Relaxed structures from a DFT study of Er on Al's site in Al2SbAs (P-4m2)

They can include metastable forms and reference structures, such as a clean host or a free molecule. Learned potentials proposed many of the starting structures, and made any amorphous part.

A periodic cell (Al23As12ErSb12), relaxed in r2SCAN+rVV10:
48
Lattice="-4.1789 -8.3578 -5.9181 4.1789 -8.3578 5.9181 -8.3578 4.1789 5.9181" pbc="T T T"
As -6.567 -6.276 -2.84
Al -2.13 -12.516 -1.655
Al -6.332 -8.38 -1.569
Al -6.345 -4.168 -1.578
Al -2.019 -8.367 -1.544
Al -2.025 -4.158 -1.546
Sb -4.181 -8.343 -0.037
Sb -8.393 -4.154 0.045
Sb -4.185 -4.186 -0.048
Al -0.018 -10.5 1.592
Al -4.194 -10.442 1.555
Al -8.344 -6.264 1.603
Al -4.164 -6.258 1.564
Al -0.001 -6.263 1.595
Al -8.23 -2.067 1.616
Al -4.133 -2.103 1.57
Al 0.031 -2.026 1.593
Er 0.004 -14.603 1.791
As -6.265 -10.452 2.93
As -2.117 -10.463 2.936
As 2.06 -10.488 2.941
As -6.237 -6.256 2.933
As -2.091 -6.265 2.943
As -2.064 -2.081 2.944
As 2.071 -6.279 2.96
As -10.435 -6.226 2.954
As -6.171 -2.095 2.973
As -10.155 -2.082 3.111
Al -6.243 -12.549 4.273
Al -6.232 -8.35 4.265
Al -2.099 -8.365 4.286
Al 2.045 -8.389 4.268
Al -6.257 -4.187 4.319
Al -2.09 -4.173 4.297
Al -6.26 -0.002 4.324
Sb -8.362 -8.297 5.777
Sb -4.172 -8.364 5.904
Sb -0.016 -8.376 5.893
Sb -4.17 -4.179 5.913
Sb -0.009 -4.185 5.9
Sb -8.31 -4.203 5.973
Sb -8.316 0.033 5.973
Sb -4.203 -0.018 5.97
Al -4.228 -6.273 7.492
Al -0.127 -6.286 7.478
Al -4.203 -2.113 7.531
As -2.161 -6.288 8.86
Sb -4.19 -4.214 11.713

A periodic cell (Al23As12ErSb12, charge +2), relaxed in r2SCAN+rVV10:
48
Lattice="-4.1789 -8.3578 -5.9181 4.1789 -8.3578 5.9181 -8.3578 4.1789 5.9181" pbc="T T T"
As -6.447 -6.327 -2.912
Al -2.207 -12.476 -1.702
Al -2.119 -8.448 -1.669
Al -6.271 -8.433 -1.625
Al -6.341 -4.259 -1.552
Al -2.012 -4.234 -1.55
Sb -4.162 -8.402 -0.057
Sb -4.163 -4.2 -0.071
Sb 0.023 -16.573 0.032
Sb -8.398 -4.179 0.02
Al -8.328 -6.297 1.532
Al -4.097 -6.296 1.478
Al -0.027 -2.062 1.52
Al -4.213 -10.455 1.563
Al -8.246 -2.119 1.61
Al -4.136 -2.129 1.555
Er 0.023 -14.1 1.675
Al 0.028 -6.326 1.698
Al -0.001 -10.397 2.001
As -10.474 -6.271 2.812
As -6.174 -6.26 2.809
As -2.085 -6.347 2.949
As -6.183 -2.112 2.945
As -2.065 -2.147 2.915
As -2.191 -10.483 3.043
As -6.286 -10.436 2.96
As -10.232 -2.143 3.039
Al -6.154 -8.291 4.206
Al -6.127 -4.23 4.218
Al -6.287 -12.524 4.322
Al -2.054 -4.22 4.283
Al -6.221 -0.027 4.296
Al -2.127 -8.381 4.379
Al 2.103 -8.329 4.411
Sb -8.356 -7.574 5.59
Sb -8.296 -4.503 5.759
Sb -0.025 -8.369 5.935
Sb -4.135 -4.2 5.907
Sb 0 -4.215 5.93
Sb -8.287 -0.103 5.921
Sb -4.154 -0.039 5.901
Sb -4.216 -8.374 5.967
Al -4.184 -6.262 7.51
Al -0.111 -6.294 7.535
Al -4.164 -2.104 7.485
As -2.156 -6.268 8.914
As -6.219 -2.121 8.898
As -6.181 -6.267 8.994

A periodic cell (Al23As12ErSb12, charge -2), relaxed in r2SCAN+rVV10 with forces of up to 0.16 eV/Å left:
48
Lattice="-4.1789 -8.3578 -5.9181 4.1789 -8.3578 5.9181 -8.3578 4.1789 5.9181" pbc="T T T"
Er -4.199 -6.261 -3.877
As -6.677 -6.278 -2.786
Al -2.081 -12.529 -1.671
Al -6.317 -8.397 -1.596
Al -2.003 -8.372 -1.566
Al -6.326 -4.146 -1.609
Al -2.014 -4.136 -1.546
Sb -4.17 -8.334 -0.051
Sb -4.183 -4.188 -0.044
Sb -8.393 -4.141 0.016
Sb 0.044 -8.409 0.066
Sb 0.049 -4.12 0.07
Al -4.19 -10.441 1.539
Al -0.003 -10.564 1.571
Al -8.346 -6.256 1.581
Al -4.173 -6.263 1.574
Al 0.008 -6.265 1.573
Al -8.238 -2.065 1.596
Al -4.132 -2.1 1.572
Al 0.049 -1.971 1.584
As -6.267 -10.451 2.912
As -2.107 -10.453 2.918
As 2.062 -10.486 2.947
As -6.256 -6.256 2.939
As -2.083 -6.269 2.935
As -2.053 -2.091 2.934
As 2.066 -6.287 2.951
As -10.417 -6.228 2.956
As -6.181 -2.09 2.965
As -10.08 -2.068 3.167
Al -6.287 -12.535 4.278
Al -6.276 -8.36 4.267
Al -2.093 -8.367 4.261
Al 2.079 -8.388 4.264
Al -6.269 -4.181 4.314
Al -2.078 -4.178 4.273
Al -6.265 0.001 4.317
Sb -8.365 -8.416 5.832
Sb -4.176 -8.362 5.879
Sb -0.011 -8.38 5.879
Sb -4.165 -4.182 5.894
Sb 0.009 -4.183 5.874
Sb -4.196 -0.024 5.956
Al -4.24 -6.276 7.484
Al -0.155 -6.28 7.455
Al -4.214 -2.114 7.52
As -2.182 -6.28 8.859
Sb -4.199 -4.119 11.762

A periodic cell (Al23As12ErSb12, charge -2, atomic moments summing to 0.6 μB), relaxed in r2SCAN+rVV10:
48
Lattice="-4.1789 -8.3578 -5.9181 4.1789 -8.3578 5.9181 -8.3578 4.1789 5.9181" pbc="T T T"
Er -4.195 -6.26 -3.916
As -6.65 -6.276 -2.817
Al -2.09 -12.522 -1.659
Al -6.331 -8.391 -1.625
Al -1.992 -8.358 -1.558
Al -6.342 -4.149 -1.641
Al -1.998 -4.147 -1.539
Sb -4.179 -8.333 -0.068
Sb -4.189 -4.193 -0.069
Sb -8.383 -4.145 0.015
Sb 0.051 -8.396 0.077
Sb 0.055 -4.139 0.086
Al -4.193 -10.438 1.526
Al -0.009 -10.54 1.588
Al -8.348 -6.253 1.586
Al -4.169 -6.262 1.553
Al 0.012 -6.269 1.607
Al -8.23 -2.064 1.591
Al -4.125 -2.107 1.551
Al 0.052 -1.995 1.599
As -6.268 -10.449 2.92
As -2.119 -10.443 2.913
As -6.249 -6.256 2.934
As -2.093 -6.269 2.931
As -2.06 -2.096 2.929
As 2.065 -10.495 2.959
As 2.079 -6.29 2.977
As -10.412 -6.218 2.973
As -6.169 -2.094 2.96
As -10.077 -2.064 3.154
Al -2.106 -8.364 4.244
Al -6.29 -12.535 4.293
Al -6.279 -8.357 4.282
Al 2.072 -8.396 4.274
Al -6.263 -4.182 4.321
Al -2.091 -4.179 4.255
Al -6.263 -0.002 4.328
Sb -8.37 -8.391 5.847
Sb -4.174 -8.357 5.882
Sb -0.025 -8.38 5.873
Sb -4.16 -4.181 5.902
Sb -0.009 -4.184 5.872
Sb -4.185 -0.023 5.959
Al -4.244 -6.277 7.492
Al -0.154 -6.282 7.456
Al -4.214 -2.113 7.526
As -2.183 -6.281 8.866
Sb -4.204 -4.141 11.777

A periodic cell (Al23As12ErSb12, charge -1, atomic moments summing to 0.3 μB), relaxed in r2SCAN+rVV10:
48
Lattice="-4.1789 -8.3578 -5.9181 4.1789 -8.3578 5.9181 -8.3578 4.1789 5.9181" pbc="T T T"
Er -4.185 -6.246 -3.97
As -6.629 -6.277 -2.809
Al -2.108 -12.518 -1.673
Al -6.33 -8.391 -1.582
Al -2.008 -8.372 -1.553
Al -6.341 -4.153 -1.592
Al -2.017 -4.145 -1.547
Sb -4.185 -4.189 -0.051
Sb -4.177 -8.337 -0.047
Sb -8.395 -4.15 0.035
Sb 0.047 -8.405 0.068
Sb 0.046 -4.126 0.068
Al -4.192 -10.442 1.545
Al -0.009 -10.555 1.572
Al -8.343 -6.261 1.596
Al -4.17 -6.259 1.568
Al 0.002 -6.265 1.584
Al -8.23 -2.066 1.605
Al -4.13 -2.103 1.569
Al 0.042 -1.976 1.575
As -6.264 -10.452 2.924
As -2.11 -10.461 2.921
As 2.059 -10.491 2.94
As -6.244 -6.254 2.94
As -2.089 -6.267 2.939
As -10.429 -6.221 2.95
As -2.054 -2.083 2.933
As 2.067 -6.282 2.954
As -6.172 -2.092 2.969
As -10.11 -2.077 3.145
Al -6.265 -12.542 4.275
Al -6.255 -8.355 4.267
Al -2.097 -8.369 4.271
Al 2.064 -8.39 4.258
Al -6.264 -4.182 4.317
Al -2.086 -4.173 4.283
Al -6.263 -0.001 4.321
Sb -8.368 -8.398 5.803
Sb -4.173 -8.363 5.893
Sb -0.011 -8.381 5.882
Sb -4.167 -4.18 5.906
Sb 0.001 -4.184 5.884
Sb -4.2 -0.024 5.967
Al -4.232 -6.276 7.49
Al -0.144 -6.284 7.461
Al -4.206 -2.115 7.531
As -2.171 -6.285 8.861
Sb -4.197 -4.12 11.74

A periodic cell (Al23As12ErSb12, charge +1, atomic moments summing to 0.6 μB), relaxed in r2SCAN+rVV10 with forces of up to 0.10 eV/Å left:
48
Lattice="-4.1789 -8.3578 -5.9181 4.1789 -8.3578 5.9181 -8.3578 4.1789 5.9181" pbc="T T T"
As -6.555 -6.321 -2.861
Al -2.168 -12.527 -1.693
Al -6.314 -8.418 -1.584
Al -2.037 -8.395 -1.563
Al -6.342 -4.212 -1.579
Al -1.996 -4.184 -1.551
Sb -4.167 -4.2 -0.076
Sb -4.175 -8.362 -0.047
Sb -8.384 -4.168 0.03
Al -4.179 -10.46 1.537
Al -4.143 -6.267 1.532
Al -4.123 -2.114 1.548
Al -8.335 -6.277 1.589
Al 0.01 -6.27 1.608
Al -8.21 -2.091 1.613
Al 0.022 -2 1.588
Al 0.007 -10.446 1.674
Er 0.013 -14.327 1.835
As -6.25 -10.465 2.918
As -2.12 -10.493 2.946
As -6.215 -6.25 2.896
As -2.085 -6.296 2.933
As -10.436 -6.236 2.92
As -2.064 -2.112 2.931
As -6.156 -2.098 2.959
As -10.137 -2.116 3.096
Al -6.163 -8.353 4.213
Al -6.26 -12.531 4.305
Al -2.087 -8.386 4.29
Al 2.078 -8.364 4.32
Al -6.212 -4.194 4.295
Al -2.077 -4.202 4.283
Al -6.235 -0.004 4.312
Sb -8.34 -8.094 5.639
Sb -8.354 -12.442 5.881
Sb -4.163 -8.379 5.908
Sb -0.014 -8.376 5.895
Sb -8.298 -4.217 5.915
Sb -4.151 -4.198 5.905
Sb -0.005 -4.207 5.895
Sb -8.291 0.034 5.952
Sb -4.183 -0.03 5.951
Al -4.205 -6.28 7.497
Al -0.135 -6.291 7.489
Al -4.18 -2.121 7.514
As -6.253 -6.298 8.895
As -2.163 -6.273 8.884
As -6.262 -2.116 8.865

A periodic cell (Al23As12ErSb12, charge +1, atomic moments summing to 0.6 μB), relaxed in r2SCAN+rVV10 with forces of up to 0.23 eV/Å left:
48
Lattice="-4.1789 -8.3578 -5.9181 4.1789 -8.3578 5.9181 -8.3578 4.1789 5.9181" pbc="T T T"
As -6.585 -6.286 -2.817
Al -2.173 -12.512 -1.674
Al -6.33 -8.39 -1.564
Al -2.042 -8.381 -1.553
Al -6.352 -4.175 -1.556
Al -2.026 -4.16 -1.523
Sb -4.184 -8.353 -0.042
Sb -4.188 -4.177 -0.049
Sb -8.399 -4.147 0.056
Al -4.194 -10.444 1.548
Al -4.153 -6.261 1.537
Al -8.348 -6.264 1.598
Al -0.003 -6.269 1.627
Al -8.248 -2.07 1.635
Al -4.143 -2.098 1.574
Al 0.008 -2.004 1.614
Al -0.006 -10.433 1.732
Er -0.009 -14.374 1.816
As -6.263 -10.452 2.933
As -2.098 -6.276 2.946
As -10.448 -6.222 2.937
As -6.22 -6.247 2.902
As -2.139 -10.46 2.97
As 2.094 -10.458 3.006
As 2.08 -6.281 2.966
As -6.179 -2.087 2.974
As -2.08 -2.086 2.952
As -10.155 -2.088 3.138
Al -6.177 -8.341 4.228
Al -6.259 -12.527 4.306
Al -2.104 -8.355 4.314
Al 2.06 -8.345 4.337
Al -6.215 -4.19 4.297
Al -2.083 -4.179 4.296
Al -6.249 0.006 4.327
Sb -8.349 -8.069 5.674
Sb -8.36 -12.452 5.885
Sb -4.178 -8.361 5.929
Sb -0.026 -8.364 5.917
Sb -8.301 -4.231 5.929
Sb -4.159 -4.184 5.917
Sb -0.013 -4.195 5.912
Sb -8.307 0.04 5.969
Sb -4.199 -0.021 5.973
Al -4.226 -6.265 7.512
Al -0.14 -6.28 7.507
Al -4.197 -2.111 7.527
As -2.177 -6.267 8.889

A periodic cell (Al23As12ErSb12, charge +1, atomic moments summing to 0.6 μB), relaxed in r2SCAN+rVV10 with forces of up to 0.25 eV/Å left:
48
Lattice="-4.1789 -8.3578 -5.9181 4.1789 -8.3578 5.9181 -8.3578 4.1789 5.9181" pbc="T T T"
Er -4.204 -6.707 -3.921
As -2.068 -10.409 -2.863
As -6.622 -6.188 -2.831
Al -2.104 -12.556 -1.543
Al -6.409 -8.299 -1.534
Al -2.024 -8.323 -1.486
Al -6.394 -4.097 -1.544
Al -2.111 -4.124 -1.507
Sb -4.229 -8.297 -0.037
Sb -4.254 -4.17 0
Sb -0.004 -4.137 0.039
Sb -0.025 -12.752 0.058
Sb 0.036 -8.42 0.086
Sb -8.435 -4.132 0.088
Al -4.23 -10.415 1.55
Al -0.072 -10.587 1.611
Al -0.038 -6.273 1.642
Al -4.236 -6.249 1.608
Al -4.179 -2.076 1.585
Al -8.254 -2.031 1.643
Al -8.376 -6.241 1.65
Al 0.023 -2.095 1.724
As 2.016 -10.501 2.934
As -6.295 -10.438 2.937
As -2.167 -10.421 2.947
As -6.301 -6.288 3.01
As 2.053 -6.26 2.973
As -2.14 -6.223 2.955
As -6.205 -2.089 3.004
As -2.117 -2.014 2.976
As -10.161 -2.032 3.152
Al -6.205 -12.548 4.238
Al 1.95 -8.396 4.232
Al -2.135 -8.323 4.291
Al -6.276 -4.189 4.343
Al -2.123 -4.132 4.311
Al -6.281 0.012 4.33
Al -6.309 -8.391 4.36
Sb -4.194 -8.353 5.914
Sb -0.057 -8.359 5.901
Sb -4.194 -4.169 5.931
Sb -0.048 -4.157 5.904
Sb -4.262 0.018 6.007
Al -4.256 -6.27 7.505
Al -0.155 -6.26 7.463
Al -4.224 -2.103 7.538
As -2.177 -6.295 8.849
Sb -4.214 -4.436 11.574

A periodic cell (Al47As24ErSb24), relaxed in r2SCAN+rVV10 with forces of up to 0.14 eV/Å left:
96
Lattice="0 8.3578 11.8363 8.3578 -12.5367 0 8.3578 12.5367 0" pbc="T T T"
Sb 4.177 -4.17 -0.001
Sb 8.358 -4.159 0.012
Sb 8.357 0.01 0.008
Sb 8.356 8.354 0.003
Al 8.358 -6.269 1.579
Al 4.186 -2.082 1.597
Al 8.359 -2.072 1.605
Al 12.532 -2.082 1.595
Al 4.293 2.092 1.59
Al 8.358 2.097 1.593
Al 12.424 2.092 1.589
Al 4.183 6.271 1.588
Al 8.357 6.264 1.59
Al 12.532 6.271 1.587
Al 8.358 10.455 1.588
Er 8.359 -10.437 1.811
As 6.265 -6.27 2.948
As 10.45 -6.269 2.951
As 6.269 -2.084 2.967
As 10.448 -2.084 2.967
As 6.325 2.093 2.976
As 10.391 2.092 2.974
As 6.269 6.271 2.955
As 10.444 6.273 2.954
As 6.264 10.457 2.957
As 10.451 10.459 2.956
As 2.384 2.094 3.105
As 14.334 2.093 3.102
Al 6.266 -4.182 4.318
Al 10.445 -4.181 4.32
Al 6.276 0.001 4.335
Al 10.439 0 4.334
Al 6.279 4.188 4.324
Al 10.435 4.188 4.32
Al 6.268 8.363 4.315
Al 10.445 8.365 4.315
Al 2.156 -0.019 4.368
Al 14.561 -0.02 4.367
Al 2.153 4.211 4.362
Al 14.563 4.211 4.359
Sb 8.357 -8.365 5.883
Sb 8.355 -4.179 5.915
Sb 8.359 -0.003 5.936
Sb 8.359 4.19 5.927
Sb 12.495 4.212 5.947
Sb 4.181 8.357 5.911
Sb 8.357 8.365 5.912
Sb 12.533 8.356 5.911
Sb 8.358 12.556 5.887
Sb 4.217 -0.022 5.97
Sb 12.5 -0.021 5.969
Sb 4.22 4.215 5.951
Al 8.358 -6.276 7.498
Al 8.357 -2.097 7.522
Al 4.173 2.107 7.511
Al 8.359 2.097 7.519
Al 12.543 2.107 7.509
Al 4.209 6.288 7.533
Al 8.357 6.28 7.519
Al 12.505 6.286 7.529
Al 4.168 10.424 7.536
Al 12.548 10.424 7.535
Al 8.358 10.463 7.497
Al 8.358 14.635 7.502
As 6.271 -2.102 8.888
As 10.443 -2.1 8.887
As 6.255 2.108 8.867
As 10.462 2.108 8.867
As 2.102 6.257 8.855
As 6.284 6.284 8.898
As 10.43 6.284 8.895
As 14.611 6.257 8.851
As 6.274 10.454 8.872
As 10.441 10.454 8.873
As 6.274 14.636 8.869
As 10.441 14.636 8.87
Al 6.246 0.014 10.213
Al 10.468 0.014 10.213
Al 2.087 4.185 10.239
Al 6.271 4.185 10.248
Al 10.444 4.186 10.246
Al 14.626 4.185 10.237
Al 2.102 8.336 10.221
Al 14.61 8.333 10.219
Al 6.277 8.371 10.247
Al 10.436 8.37 10.246
Al 6.273 12.547 10.23
Al 10.442 12.547 10.231
Sb 8.357 0.055 11.741
Sb 8.356 -4.23 11.754
Sb 12.539 4.186 11.834
Sb 4.182 8.361 11.832
Sb 12.531 8.361 11.83
Sb 4.189 12.538 11.828
Sb 8.357 12.538 11.828
Sb 12.528 12.538 11.828

A periodic cell (Al23As12ErSb12, charge +1, net moment 1 μB), relaxed in HSE06 with forces of up to 0.19 eV/Å left:
48
Lattice="-4.1789 -8.3578 -5.9181 4.1789 -8.3578 5.9181 -8.3578 4.1789 5.9181" pbc="T T T"
As -6.555 -6.315 -2.849
Al -2.181 -12.525 -1.7
Al -6.317 -8.417 -1.576
Al -2.039 -8.398 -1.558
Al -6.345 -4.205 -1.57
Al -2.006 -4.181 -1.543
Sb -4.174 -4.199 -0.068
Sb -4.177 -8.363 -0.044
Sb -8.386 -4.165 0.039
Al -4.183 -10.458 1.535
Al -4.141 -6.27 1.528
Al -4.125 -2.114 1.546
Al -8.332 -6.278 1.581
Al 0.01 -6.279 1.614
Al -8.216 -2.089 1.609
Al 0.02 -2.016 1.593
Al 0.005 -10.446 1.701
Er 0.014 -14.33 1.819
As -6.254 -10.464 2.917
As -6.213 -6.251 2.892
As -2.086 -6.294 2.934
As -10.432 -6.233 2.918
As -2.066 -2.109 2.933
As -2.127 -10.489 2.951
As -6.158 -2.097 2.956
As -10.137 -2.114 3.109
Al -6.146 -8.35 4.208
Al -6.246 -12.535 4.294
Al -2.09 -8.381 4.294
Al 2.069 -8.367 4.319
Al -6.202 -4.195 4.288
Al -2.077 -4.2 4.285
Al -6.229 -0.005 4.309
Sb -8.34 -8.048 5.615
Sb -8.348 -12.476 5.859
Sb -4.156 -8.376 5.916
Sb -0.017 -8.374 5.9
Sb -8.29 -4.234 5.912
Sb -4.147 -4.192 5.905
Sb -0.008 -4.206 5.899
Sb -8.291 0.021 5.95
Sb -4.184 -0.031 5.956
Al -4.205 -6.275 7.487
Al -0.131 -6.291 7.489
Al -4.181 -2.12 7.507
As -6.246 -6.3 8.897
As -2.163 -6.277 8.877
As -6.26 -2.12 8.866

A periodic cell (Al23As12ErSb12), relaxed in HSE06 with forces of up to 0.21 eV/Å left:
48
Lattice="-4.1789 -8.3578 -5.9181 4.1789 -8.3578 5.9181 -8.3578 4.1789 5.9181" pbc="T T T"
Er -4.173 -6.25 -4.123
As -6.584 -6.275 -2.824
Al -2.126 -12.517 -1.649
Al -6.338 -8.383 -1.558
Al -6.35 -4.161 -1.567
Al -2.012 -8.375 -1.537
Al -2.019 -4.15 -1.536
Sb -4.18 -8.343 -0.04
Sb -8.395 -4.15 0.044
Sb -4.185 -4.185 -0.047
Al -4.194 -10.446 1.546
Al -0.017 -10.476 1.585
Al -8.346 -6.259 1.6
Al -4.167 -6.258 1.557
Al 0.001 -6.266 1.595
Al -8.234 -2.068 1.613
Al -4.135 -2.098 1.563
Al 0.029 -2.049 1.588
As -6.262 -10.452 2.932
As -2.119 -10.464 2.934
As 2.059 -10.484 2.942
As -6.237 -6.254 2.932
As -2.094 -6.269 2.941
As -2.067 -2.079 2.944
As 2.074 -6.277 2.961
As -10.437 -6.231 2.953
As -6.173 -2.092 2.969
As -10.137 -2.081 3.135
Al -6.246 -12.551 4.277
Al -2.099 -8.367 4.288
Al 2.046 -8.387 4.272
Al -6.232 -8.348 4.268
Al -6.25 -4.184 4.32
Al -2.093 -4.174 4.296
Al -6.258 0 4.325
Sb -8.36 -8.256 5.764
Sb -4.17 -8.366 5.903
Sb -0.018 -8.373 5.89
Sb -4.167 -4.183 5.914
Sb -0.013 -4.189 5.894
Sb -8.306 -4.192 5.967
Sb -8.312 0.019 5.971
Sb -4.207 -0.018 5.973
Al -4.227 -6.277 7.491
Al -0.128 -6.285 7.473
Al -4.2 -2.113 7.526
As -2.159 -6.288 8.858
Sb -4.192 -4.258 11.698

A periodic cell (Al23As12ErSb12, charge +2), relaxed in HSE06:
48
Lattice="-4.1789 -8.3578 -5.9181 4.1789 -8.3578 5.9181 -8.3578 4.1789 5.9181" pbc="T T T"
As -6.439 -6.315 -2.909
Al -2.211 -12.46 -1.701
Al -2.126 -8.449 -1.672
Al -6.271 -8.422 -1.62
Al -6.337 -4.25 -1.547
Al -2.021 -4.236 -1.545
Sb -4.161 -8.401 -0.054
Sb -4.165 -4.19 -0.066
Sb -8.399 -4.174 0.023
Al -8.327 -6.293 1.533
Al -4.095 -6.29 1.472
Al -0.031 -2.082 1.519
Er 0.026 -14.11 1.624
Al -4.219 -10.453 1.564
Al -8.255 -2.116 1.61
Al -4.133 -2.125 1.558
Al 0.031 -6.312 1.719
Al -0.005 -10.415 2.022
As -10.479 -6.267 2.808
As -6.168 -6.264 2.806
As -6.185 -2.112 2.943
As -2.065 -2.139 2.923
As -6.29 -10.438 2.966
As -2.088 -6.341 2.954
As -10.239 -2.14 3.043
As -2.2 -10.476 3.051
Al -6.153 -8.286 4.206
Al -6.127 -4.235 4.212
Al -6.283 -12.534 4.317
Al -2.054 -4.212 4.291
Al -6.219 -0.029 4.299
Al -2.125 -8.374 4.386
Al 2.106 -8.338 4.408
Sb -8.357 -7.534 5.577
Sb -8.3 -4.555 5.746
Sb -8.33 -12.437 5.944
Sb -0.015 -8.371 5.934
Sb -4.138 -4.197 5.906
Sb 0.001 -4.213 5.935
Sb -8.291 -0.113 5.924
Sb -4.153 -0.034 5.905
Sb -4.217 -8.372 5.965
Al -4.182 -6.262 7.503
Al -0.098 -6.297 7.529
Al -4.164 -2.102 7.482
As -2.148 -6.275 8.901
As -6.212 -2.116 8.911
As -6.179 -6.274 8.994

A periodic cell (Al23As12ErSb12, charge -2), relaxed in HSE06:
48
Lattice="-4.1789 -8.3578 -5.9181 4.1789 -8.3578 5.9181 -8.3578 4.1789 5.9181" pbc="T T T"
Er -4.195 -6.26 -3.896
As -6.672 -6.273 -2.774
Al -2.083 -12.523 -1.67
Al -6.317 -8.401 -1.59
Al -2.005 -8.375 -1.559
Al -6.33 -4.138 -1.599
Al -2.017 -4.133 -1.542
Sb -4.172 -8.339 -0.045
Sb -8.396 -4.151 0.023
Sb -4.183 -4.186 -0.044
Sb 0.049 -8.405 0.07
Sb 0.047 -4.127 0.077
Al -4.193 -10.441 1.547
Al -0.005 -10.57 1.557
Al -8.348 -6.262 1.586
Al -4.17 -6.261 1.567
Al 0.013 -6.268 1.583
Al -8.245 -2.067 1.593
Al -4.131 -2.101 1.571
Al 0.044 -1.966 1.571
As 2.054 -10.49 2.937
As -6.273 -10.45 2.919
As -2.102 -10.449 2.915
As -6.249 -6.251 2.931
As -2.083 -6.271 2.935
As -10.428 -6.224 2.95
As -2.051 -2.093 2.933
As 2.074 -6.287 2.96
As -6.185 -2.09 2.96
As -10.084 -2.069 3.174
Al -6.279 -12.538 4.275
Al -6.271 -8.354 4.263
Al -2.099 -8.366 4.27
Al 2.079 -8.394 4.262
Al -6.266 -4.18 4.312
Al -2.083 -4.18 4.278
Al -6.268 -0.001 4.319
Sb -8.362 -8.427 5.815
Sb -4.183 -8.357 5.887
Sb -0.008 -8.381 5.879
Sb -4.168 -4.179 5.9
Sb 0.009 -4.179 5.877
Sb -4.197 -0.024 5.954
Al -4.237 -6.271 7.489
Al -0.146 -6.28 7.453
Al -4.213 -2.111 7.521
As -2.172 -6.284 8.855
Sb -4.196 -4.111 11.742

A periodic cell (Al23As12ErSb12, charge -1, net moment 1 μB), relaxed in HSE06 with forces of up to 0.21 eV/Å left:
48
Lattice="-4.1789 -8.3578 -5.9181 4.1789 -8.3578 5.9181 -8.3578 4.1789 5.9181" pbc="T T T"
Er -4.178 -6.249 -3.984
As -6.639 -6.276 -2.796
Al -2.108 -12.521 -1.667
Al -6.333 -8.391 -1.571
Al -6.344 -4.152 -1.581
Al -2.005 -8.377 -1.545
Al -2.015 -4.141 -1.538
Sb -4.176 -8.341 -0.044
Sb -4.184 -4.184 -0.046
Sb -8.398 -4.149 0.034
Al -4.192 -10.446 1.541
Al -0.009 -10.529 1.57
Al -8.346 -6.259 1.594
Al -4.171 -6.26 1.561
Al 0.004 -6.266 1.583
Al -8.233 -2.066 1.603
Al -4.133 -2.097 1.565
Al 0.039 -2.002 1.578
As -6.264 -10.451 2.921
As -2.112 -10.461 2.924
As 2.059 -10.489 2.941
As -6.244 -6.253 2.935
As -2.089 -6.269 2.935
As -2.059 -2.082 2.937
As 2.069 -6.283 2.954
As -10.43 -6.225 2.953
As -6.175 -2.092 2.967
As -10.092 -2.076 3.165
Al -6.266 -12.542 4.277
Al -6.252 -8.353 4.267
Al -2.097 -8.368 4.275
Al 2.061 -8.39 4.262
Al -6.258 -4.183 4.32
Al -2.086 -4.175 4.284
Al -6.263 -0.001 4.324
Sb -8.366 -8.342 5.784
Sb -4.173 -8.363 5.891
Sb -0.014 -8.375 5.881
Sb -4.164 -4.181 5.905
Sb -0.002 -4.186 5.881
Sb -8.307 -4.212 5.979
Sb -8.311 0.041 5.981
Sb -4.204 -0.021 5.968
Al -4.232 -6.275 7.487
Al -0.144 -6.282 7.461
Al -4.207 -2.115 7.524
As -2.171 -6.285 8.86
Sb -4.199 -4.18 11.721

A periodic cell (Al23As12ErSb12, charge +1, net moment 1 μB), relaxed in DD-RSH-CAM with forces of up to 0.17 eV/Å left:
48
Lattice="-4.1789 -8.3578 -5.9181 4.1789 -8.3578 5.9181 -8.3578 4.1789 5.9181" pbc="T T T"
As -6.57 -6.318 -2.843
Al -2.181 -12.525 -1.702
Al -6.319 -8.421 -1.576
Al -2.035 -8.402 -1.554
Al -6.346 -4.205 -1.572
Al -2.004 -4.182 -1.544
Sb -4.174 -4.199 -0.071
Sb -4.178 -8.362 -0.045
Sb -8.387 -4.165 0.04
Al -4.182 -10.457 1.536
Al -4.14 -6.269 1.527
Al -4.122 -2.115 1.545
Al -8.332 -6.278 1.584
Al 0.009 -6.278 1.614
Al -8.209 -2.088 1.611
Al 0.02 -2.015 1.593
Al 0.005 -10.449 1.699
Er 0.014 -14.315 1.825
As -6.253 -10.464 2.915
As -6.211 -6.251 2.891
As -2.086 -6.295 2.934
As -10.433 -6.233 2.918
As -2.065 -2.111 2.933
As -2.127 -10.489 2.951
As -6.152 -2.098 2.957
As -10.124 -2.117 3.116
Al -6.146 -8.35 4.206
Al -6.246 -12.535 4.291
Al -2.09 -8.382 4.292
Al 2.069 -8.368 4.317
Al -6.205 -4.196 4.289
Al -2.076 -4.201 4.284
Al -6.229 -0.005 4.308
Sb -8.34 -8.04 5.606
Sb -8.348 -12.476 5.857
Sb -4.156 -8.376 5.915
Sb -0.017 -8.374 5.899
Sb -8.289 -4.233 5.917
Sb -4.148 -4.192 5.904
Sb -0.007 -4.206 5.899
Sb -8.289 0.022 5.951
Sb -4.186 -0.031 5.957
Al -4.209 -6.275 7.488
Al -0.138 -6.292 7.487
Al -4.182 -2.121 7.51
As -6.249 -6.301 8.897
As -2.168 -6.277 8.877
As -6.261 -2.121 8.866
